First-principles data

crystal, space group, system, functional, result
zirconium (Zr), P6₃/mmc, Co diffusing interstitially, r2SCAN, μ(Co) at the transition state 0.0 μB; V_rel (saddle point) 12.9 Å^3; closest Co-Zr contact in the saddle-point configuration 2.26 Å
vanadium aluminum carbide (V₂AlC), P6₃/mmc, "Co diffusing by the vacancy mechanism, substituting for Al, as a complex with a vacant Al site", r2SCAN, local magnetic moment on Co in the most stable configuration 1.82 μB; relaxation volume Ω_rel of the lowest-energy state -2.8 Å^3; closest Co-V contact in the lowest-energy structure 2.71 Å; closest Co-Al contact in the lowest-energy structure 2.79 Å
tungsten mononitride (WN), Pm3̄m, Co diffusing interstitially, optB86b-vdW on r2SCAN geometries, μ(Co) at the transition state 0.0 μB
Ta₂AlC, P6₃/mmc, Co diffusing interstitially, r2SCAN, μ(Co) at the transition state 0.81 μB; V_rel (saddle point) 8.8 Å^3; closest Co-Al contact in the saddle-point configuration 2.20 Å; closest Co-Ta contact in the saddle-point configuration 2.47 Å
molybdenum monocarbide (MoC), P6̄m2, "Co diffusing by the vacancy mechanism, substituting for Mo, as a complex with a vacant Mo site", RPBE on r2SCAN geometries, μ(Co) at the transition state 0.0 μB
nickel monosilicide (NiSi), Pnma, "Co diffusing by the vacancy mechanism, Ni-substitutional, in a pair with V_Ni, axes chosen so that c > a > b", PBEsol on r2SCAN geometries, μ(Co) at the transition state 0.0 μB
zinc oxide (ZnO), P6₃mc, "Co solute atom at an Zn lattice site near the I1 SF on (0001), defect charge of 0", r2SCAN, magnetic moment of the cobalt atom on the lattice site closest to the fault 2.61 μB; m_Co away from the fault (bulk-like site) 2.61 μB
Ti₂AlC, P6₃/mmc, Co diffusing interstitially, r2SCAN, μ(Co) at the transition state 1.23 μB; V_rel (saddle point) 7.7 Å^3; closest Co-Al contact in the saddle-point configuration 2.22 Å; closest Co-Ti contact in the saddle-point configuration 2.48 Å
hafnium (Hf), P6₃/mmc, Co at a substitutional site (CoHf), r2SCAN, local magnetic moment on Co 1.65 μB; relaxation volume -9.0 Å^3; d_min(Co-Hf) 2.72 Å
scandium trialuminide (Al₃Sc), Pm3̄m, "Co diffusing by the vacancy mechanism, substituting for Al, as a complex with a vacant Al site", RPBE on r2SCAN geometries, μ(Co) at the transition state 0.77 μB
ruthenium (Ru), P6₃/mmc, substitutional Co solute on the Ru site at a coherent (101̄2) twin boundary, r2SCAN, magnetic moment of Co (on the tighter site in the fault plane) 1.59 μB; m_Co away from the fault (bulk-like site) 1.59 μB
titanium silicon carbide (Ti₃SiC₂), P6₃/mmc, "Co diffusing by the vacancy mechanism, substituting for Si, as a complex with a vacant Si site", optB86b-vdW on r2SCAN geometries, μ(Co) at the transition state 0.0 μB